Calculated properties

amorphous indium-gallium oxide (1:2 In:Ga), O atom (neighbours Ga at 1.87 Å (which has 4 O), In at 2.11 Å (5 O), In at 2.19 Å (6 O); 2.53 Å from the defect) at an O vacancy (charge +2; the missing O was bonded to 3 Ga; nearest metals Ga at 1.9 Å, Ga at 2.2 Å, Ga at 2.6 Å, In at 2.8 Å and Ga at 3.1 Å), 1 eV smearing, energy calibration from the experimental ZnO peak position; r2SCAN with half a core hole (remark: such values missed their lab check; a learned potential made the glass; includes a lasting rearrangement of the glass); rising-edge energy at 0.25 Mb in the O K-edge absorption spectrum 531.83 eV; absorption-weighted mean photon energy ⟨E⟩ at the O K edge from 528 to 548 eV 538.32 eV; energy position of peak 1 of 2 in the O K-edge X-ray absorption near-edge structure 534.3 eV; O K-edge photoabsorption peak location (no. 2 of 2) 536.2 eV
amorphous In-Ga-Zn oxide (In:Ga:Zn = 1:3:2), O atom (neighbours Zn at 1.91 Å (which has 4 O), Zn at 1.94 Å (4 O), Zn at 1.97 Å (4 O), Zn at 2.01 Å (5 O)), defect-free, quenched sample 5, 1 eV broadening, energy scale calibrated to ZnO's measured peak; LAK with a full core hole on r2SCAN geometries (remark: such values missed their lab check; a learned potential made the glass); rising-edge energy at 0.25 Mb in the O K-edge absorption spectrum 531.98 eV; absorption-weighted mean photon energy ⟨E⟩ at the O K edge from 528 to 548 eV 538.97 eV; energy position of peak 1 of 4 in the O K-edge X-ray absorption near-edge structure 534.7 eV; O K-edge photoabsorption peak location (no. 2 of 4) 536.8 eV; energy position of peak 3 of 4 in the O K-edge absorption spectrum 540.3 eV; O K-edge XAS peak position (4th of 4 peaks) 542.2 eV
In-Ga-Zn oxide (amorphous, 1:4:1 metal atomic ratio), mean spectrum of 8 random O atoms, pristine, quenched model 4, 1 eV broadening, energies calibrated against the measured ZnO peak; r2SCAN with half a core hole (remark: such values missed their lab check; a learned potential made the glass); rising-edge energy at 0.25 Mb in the O K-edge absorption spectrum 532.18 eV; absorption-weighted mean photon energy ⟨E⟩ at the O K edge from 528 to 548 eV 539.12 eV; energy position of peak 1 of 2 in the O K-edge X-ray absorption near-edge structure 535.2 eV; O K-edge photoabsorption peak location (no. 2 of 2) 537.9 eV
amorphous indium-zinc oxide (2:1 In:Zn), O atom (of a hydroxyl; neighbours Zn at 2.05 Å (which has 4 O), In at 2.21 Å (6 O), Zn at 2.30 Å (5 O); H at 0.996 Å; 1.0 Å from the defect) at interstitial H (charge +1; as a hydroxyl; nearest metals Zn at 2.4 Å, In at 2.7 Å, In at 2.7 Å, Zn at 2.8 Å and In at 2.9 Å), 1 eV smearing, energy calibration from the experimental ZnO peak position; LAK with a full core hole on r2SCAN geometries (remark: such values missed their lab check; a learned potential made the glass; includes a lasting rearrangement of the glass); rising-edge energy at 0.25 Mb in the O K-edge absorption spectrum 533.62 eV; absorption-weighted mean photon energy ⟨E⟩ at the O K edge from 528 to 548 eV 539.16 eV; energy position of peak 1 of 2 in the O K-edge X-ray absorption near-edge structure 536.1 eV; O K-edge photoabsorption peak location (no. 2 of 2) 538.9 eV
In-Ga-Zn oxide (amorphous, 4:2:3 metal atomic ratio), O atom (neighbours In at 2.06 Å (which has 5 O), In at 2.17 Å (6 O), Zn at 2.17 Å (5 O), In at 2.18 Å (6 O)), pristine, quenched model 6, 1 eV broadening, energies calibrated against the measured ZnO peak; r2SCAN with half a core hole (remark: such values missed their lab check; a learned potential made the glass); rising-edge energy at 0.25 Mb in the O K-edge absorption spectrum 531.45 eV; absorption-weighted mean photon energy ⟨E⟩ at the O K edge from 528 to 548 eV 538.64 eV; energy position of peak 1 of 3 in the O K-edge X-ray absorption near-edge structure 533.8 eV; O K-edge photoabsorption peak location (no. 2 of 3) 539.6 eV; energy position of peak 3 of 3 in the O K-edge absorption spectrum 541.7 eV
In-Ga-Zn oxide (amorphous, 2:1:2 metal atomic ratio), O atom (neighbours Zn at 1.97 Å (which has 4 O), Zn at 2.09 Å (5 O), In at 2.10 Å (5 O), In at 2.18 Å (6 O)), pristine, quenched model 7, 1 eV broadening, energies calibrated against the measured ZnO peak; r2SCAN with a full core hole (remark: such values missed their lab check; a learned potential made the glass); rising-edge energy at 0.25 Mb in the O K-edge absorption spectrum 531.68 eV; absorption-weighted mean photon energy ⟨E⟩ at the O K edge from 528 to 548 eV 538.55 eV; energy position of peak 1 of 2 in the O K-edge X-ray absorption near-edge structure 535.0 eV; O K-edge photoabsorption peak location (no. 2 of 2) 542.0 eV
amorphous gallium-zinc oxide (1:2 Ga:Zn), O atom (neighbours Zn at 1.89 Å (which has 4 O), Zn at 2.02 Å (4 O), Zn at 2.07 Å (4 O), Zn at 2.16 Å (4 O)), defect-free, quenched sample 7, rearranged to a lower-energy structure, broadened by 1 eV, energy axis aligned to the experimental ZnO peak; LAK with a full core hole on r2SCAN geometries (remark: such values missed their lab check; a learned potential made the glass); rising-edge energy at 0.25 Mb in the O K-edge absorption spectrum 531.43 eV; absorption-weighted mean photon energy ⟨E⟩ at the O K edge from 528 to 548 eV 538.35 eV; energy position of peak 1 of 4 in the O K-edge X-ray absorption near-edge structure 533.7 eV; O K-edge photoabsorption peak location (no. 2 of 4) 536.5 eV; energy position of peak 3 of 4 in the O K-edge absorption spectrum 541.6 eV; O K-edge XAS peak position (4th of 4 peaks) 545.3 eV
InGaZnO4 in a low-density amorphous state at 5.24 g/cm³, mean spectrum of 8 random O atoms, pristine, quenched model 5, 1 eV broadening, energies calibrated against the measured ZnO peak; r2SCAN with a full core hole (remark: such values missed their lab check; a learned potential made the glass); rising-edge energy at 0.25 Mb in the O K-edge absorption spectrum 531.92 eV; absorption-weighted mean photon energy ⟨E⟩ at the O K edge from 528 to 548 eV 538.57 eV; energy of the absorption maximum in the single-peaked O K-edge spectrum 534.1 eV
amorphous indium-zinc oxide (5:1 In:Zn), O atom (neighbours Zn at 1.86 Å (which has 4 O), In at 2.03 Å (5 O), In at 2.12 Å (5 O); 2.11 Å from the defect) at an O vacancy (charge +2; the missing O was bonded to 3 In; nearest metals In at 2.1 Å, In at 2.1 Å, In at 2.7 Å, Zn at 3.0 Å and In at 3.8 Å), 1 eV smearing, energy calibration from the experimental ZnO peak position; LAK with a full core hole on r2SCAN geometries (remark: such values missed their lab check; a learned potential made the glass); rising-edge energy at 0.25 Mb in the O K-edge absorption spectrum 531.56 eV; absorption-weighted mean photon energy ⟨E⟩ at the O K edge from 528 to 548 eV 538.48 eV; energy position of peak 1 of 2 in the O K-edge X-ray absorption near-edge structure 534.2 eV; O K-edge photoabsorption peak location (no. 2 of 2) 538.1 eV
amorphous gallium-zinc oxide (1:5 Ga:Zn), O atom (neighbours Ga at 1.84 Å (which has 4 O), Zn at 1.88 Å (4 O), Zn at 1.91 Å (4 O)), pristine, quenched model 4, 1 eV broadening, energies calibrated against the measured ZnO peak; r2SCAN with a full core hole (remark: such values missed their lab check; a learned potential made the glass); rising-edge energy at 0.25 Mb in the O K-edge absorption spectrum 532.21 eV; absorption-weighted mean photon energy ⟨E⟩ at the O K edge from 528 to 548 eV 538.70 eV; energy position of peak 1 of 2 in the O K-edge X-ray absorption near-edge structure 534.1 eV; O K-edge photoabsorption peak location (no. 2 of 2) 536.7 eV
amorphous In-Zn oxide (In:Zn = 1:2), O atom (neighbours Zn at 1.97 Å (which has 4 O), In at 2.07 Å (5 O), Zn at 2.10 Å (5 O), Zn at 2.41 Å (4 O); 2.37 Å from the defect) at an O vacancy (charge +2; the missing O was bonded to 2 In and 2 Zn; nearest metals Zn at 2.3 Å, Zn at 2.3 Å, In at 2.7 Å, In at 3.0 Å and Zn at 3.0 Å), 1 eV broadening, energy scale calibrated to ZnO's measured peak; r2SCAN with half a core hole (remark: such values missed their lab check; a learned potential made the glass); rising-edge energy at 0.25 Mb in the O K-edge absorption spectrum 531.09 eV; absorption-weighted mean photon energy ⟨E⟩ at the O K edge from 528 to 548 eV 538.26 eV; energy position of peak 1 of 3 in the O K-edge X-ray absorption near-edge structure 533.4 eV; O K-edge photoabsorption peak location (no. 2 of 3) 537.4 eV; energy position of peak 3 of 3 in the O K-edge absorption spectrum 540.7 eV
amorphous gallium-zinc oxide (5:1 Ga:Zn), O atom (neighbours Ga at 1.89 Å (which has 4 O), Ga at 1.90 Å (4 O), Ga at 1.96 Å (4 O)), pristine, quenched model 4, 1 eV broadening, energies calibrated against the measured ZnO peak; r2SCAN with a full core hole (remark: such values missed their lab check; a learned potential made the glass); rising-edge energy at 0.25 Mb in the O K-edge absorption spectrum 532.94 eV; absorption-weighted mean photon energy ⟨E⟩ at the O K edge from 528 to 548 eV 538.61 eV; energy position of peak 1 of 2 in the O K-edge X-ray absorption near-edge structure 534.4 eV; O K-edge photoabsorption peak location (no. 2 of 2) 539.7 eV